Formula; Symmetry; Case; Theory; Result
HfIn4O8; C2/m, no. 12; -; r2SCAN; "crystal density 6.673 g/cm³; mean nearest-neighbour distance 2.060 angstrom; unit cell dimension b 3.332 angstrom; ∠(a, c) of the conventional cell 124.6 °; avg. NN distance at the Hf site (6 neighbors) 2.102 angstrom"
InAl2P2N; P3m1; -; r2SCAN; "crystal density 3.632 g/cm³; mean nearest-neighbour distance 2.168 angstrom; unit cell dimension a 3.760 angstrom; lattice constant c 9.141 angstrom; avg. NN distance at the N site (4 neighbors) 2.168 angstrom"
GaGeIO6; P312; -; r2SCAN; "crystal density 5.454 g/cm³; mean nearest-neighbour distance 1.954 angstrom; unit cell dimension a 5.110 angstrom; lattice constant c 4.917 angstrom; avg. NN distance at the Ge site (6 neighbors) 2.346 angstrom"
PtS7SeSn3; R3m, no. 160; -; r2SCAN; "crystal density 5.039 g/cm³; mean nearest-neighbour distance 2.485 angstrom; unit cell dimension a 7.436 angstrom; lattice constant c 17.64 angstrom; avg. NN distance at the Pt site (6 neighbors) 2.404 angstrom"
L12 Pd3Sn; Pm-3m; +3% biaxial strain in the (110) plane; r2SCAN; "crystal density 10.96 g/cm³; mean nearest-neighbour distance 2.763 angstrom; min. Pd–1NN distance 2.763 angstrom; longest Pd–neighbour distance in the first coordination sphere 2.914 angstrom; perpendicular strain ε_⊥ along the (110) normal -2.340 %"
Cs2H9Mg3Rb; R-3m, no. 166; -; r2SCAN; "crystal density 2.974 g/cm³; mean nearest-neighbour distance 2.217 angstrom; unit cell dimension a 6.148 angstrom; lattice constant c 22.18 angstrom; average bond length from Cs to its 12 closest atoms 3.136 angstrom; average bond length from Rb to its 12 closest atoms 3.115 angstrom"
GeO8SiTi2; I-4m2, no. 119; -; HSE06; "crystal density 4.497 g/cm³; mean nearest-neighbour distance 1.722 angstrom; unit cell dimension a 6.287 angstrom; lattice constant c 6.061 angstrom; avg. NN distance at the Ti site (8 neighbors) 2.101 angstrom"
BaAuSn2Ge; I4mm; -; r2SCAN; "crystal density 8.102 g/cm³; mean nearest-neighbour distance 2.879 angstrom; unit cell dimension a 4.917 angstrom; lattice constant c 10.92 angstrom; average bond length from Sn to its 4 closest atoms 2.850 angstrom; average bond length from Ge to its 4 closest atoms 2.820 angstrom"